When monoclinic Ba3YPd4 in P21/m, monoclinic is calculated with DFT (r2SCAN), the area-weighted mean surface energy from the Wulff construction is 0.44 J m⁻², the percentage of total facet area from the dominant form in the equilibrium morphology is 46 %, the ECS flatness is 1.72, the elongation of the equilibrium morphology is 1.13, the Wulff shape sphericity Ψ is 0.84 and the formation energy of a 5 nm nanoparticle is -0.510 eV per atom.